Computed values

- Heusler SnRh2Mn (Fm-3m, No. 225): PBEsol net magnetic moment 1.17 μB/atom; vs observed: saturation moment per atom = 0.775 μB (L21, spontaneous magnetisation at 4.2 or 5 K)
- CuAgMnSnSe4 (I-4): r2SCAN net magnetic moment 0.62 μB/atom
- CoPdNi2N (P4/mmm): WC net magnetic moment 0.60 μB/atom
- Cs2MoF5 (P4/mmm): TASK (remark: not the ground state) net magnetic moment 0.38 μB/atom
- MgTiFe4 (F-43m): HSE06 (remark: doubtful) net magnetic moment 1.40 μB/atom
- Al2PbMn (I4/mmm, No. 139): PBEsol net magnetic moment 0.79 μB/atom
- AuMnSb (P4/nmm): PBEsol (remark: not the ground state) net magnetic moment 1.04 μB/atom
- hexagonal Mn3Sn (P63/mmc): HSE06 net magnetic moment 3.16 μB/atom
- TiSTe (P-6m2, No. 187), at the lattice parameters of MoSTe: r2SCAN+rVV10 (remark: doubtful) net magnetic moment 0.18 μB/atom
- Fe8SbAs2P (Imm2, No. 44): BLYP net magnetic moment 1.08 μB/atom
- MnNi5 (Cmmm), +2.25% shear strain between [100] and [010]: HSE06 net magnetic moment 1.33 μB/atom
- Eu2FeH6 (Fm-3m): HSE06 net magnetic moment 1.56 μB/atom